Computed values

Calculations on δ′-NbN (space group #194) (at 1.5 GPa, started as NiAs type) with WC (remark: doubtful: it includes the strain energy of another functional's geometry) yield a ΔH relative to P63/mmc of -35.02 meV/atom.